{"formula": "Ruddlesden-Popper Ti2Ca3O7", "xc": "HSE06", "Young's modulus calculated with HSE06 [GPa]": 203, "shear modulus [GPa]": 79.5, "HSE06 bulk modulus [GPa]": 153, "polycrystalline Poisson's ratio": 0.279}
{"formula": "Fe3Co4Ga", "sg": "P4/mmm", "xc": "r²SCAN", "formation energy per atom [eV atom⁻¹]": -0.24}